Calculations on interstitial O near the interfaces of SiO$_{2}$ on 4H-SiC(0001) and (000-1) (2.2 Å into the 4H-SiC from interface 2, the C face, (000-1), of 4H-SiC against SiO2, bonded to 3 Si at charge +2, bonded to 1 C + 2 Si at charge -2) with r2SCAN (remark: one site in one model; involves a charge that breaks a bond of the interface's own; the same calculation in HSE06 missed its lab check) yield a trap energy E$_{T}$ − E$_{V}$ for the 0/-2 transition, with E$_{V}$ of 4H-SiC of 2.46 eV.